First-principles data

We ran r²SCAN, with a core hole on Ba2HgTeO6 [C2/m] (element: O) and found that its mean O 1s binding energy with a core hole is 528.09 eV and its range of the O 1s binding energies over the sites is 0.28 eV.